Calculations on the Pb_Si defect in A15 Nb3Si (space group Pm-3n) (1 out of 16) with r²SCAN+SOC yield a mean density of states in a window of roughly ±0.4 eV centred on EF of 0.985 states/eV per atom.

With GW (G₀W₀@r²SCAN), we obtain for the Sb_Si defect in CaAl2SiO6 (space group Cc) (1 out of 4) a calculated energy separation between the highest filled and lowest empty states of 2.661 eV.

Calculations on the Ir_Ta defect (site 2 of 2) in SrTa4O11 (space group P6_322) (1 out of 8) with r²SCAN yield a total magnetization of the cell of 2 Bohr magnetons and a maximum site-projected spin moment of 0.933 Bohr magnetons.

With DFT-LDA, we obtain for a sheet of MnAsSe4 (space group C2/m) (2 layers) an energy of cleavage of 0.27 J/m2.

Calculations on the Ti_P defect in Mg3Pb3P2TeO14 (space group P321) (1 out of 4) with r²SCAN yield a lattice constant a of 8.397 angstrom, a c-axis lattice parameter of 5.211 angstrom, a mean dopant–neighbour distance over the 4 closest atoms of 1.817 angstrom and a change in cell volume per atom of -0.230 %.

With GGA-PBEsol, we obtain for the Cu_Pt defect in Y2PtSi3 (space group P6/mmm) (1 out of 4) a mean density of states in a window of roughly ±0.4 eV centred on EF of 0.344 states/eV per atom.

Calculations on the YCu4Zn2 (100) surface (space group I4/mmm) (thickness t = 15.9 Å) with HSE yield a work function Φ of 4.03 eV.

With r²SCAN, we obtain for Bi substituting for Ca in CaMnF5 (space group C2/c) (1 in 4) (remark: not the ground state) a lattice constant a of 9.018 angstrom, a lattice constant b of 6.669 angstrom, a c-axis lattice parameter of 7.632 angstrom, a mean dopant–neighbour distance over the 7 closest atoms of 2.326 angstrom and a change in cell volume per atom of 2.559 %.

With EV93, we obtain for PbMn2Cl6 (space group P-31m) a maximum site-projected spin moment of 4.492 Bohr magnetons.

With DFT-LDA, we obtain for SrHfP2 (space group R3m) a mean density of states in a window of roughly ±0.4 eV centred on EF of 0.201 states/eV per atom.

With HSE, we obtain for Sn substituting for Nb in Nb4N5 (space group I4/m) (1 in 16) a mean density of states in a window of roughly ±0.4 eV centred on EF of 0.140 states/eV per atom.

With PET-OMat-S (machine-learned potential), we obtain for Sr3Ir2Ga4 (space group C2/m) an incompressibility of 47 GPa.

Calculations on Fe5Pt4Ni7 (space group Pmmm) with HSE yield a formation energy per atom of -0.41 eV atom⁻¹.

Calculations on the (11-20) surface of CoRhF6 (space group R-3) (9.9 Å film) with HISS yield a calculated bandgap of 2.48 eV.

With r²SCAN, we obtain for the Si_O defect in rhombohedral KNbO3 (1 out of 21) a lattice constant a of 5.840 angstrom, a c-axis lattice parameter of 7.120 angstrom, a mean dopant–neighbour distance over the 2 closest atoms of 2.495 angstrom and a change in cell volume per atom of 5.814 %.

With SevenNet-l3i5 (machine-learned potential), we obtain for CoPt3Ni2 (space group C2/m) a V/N of 13.4 Å³ per atom.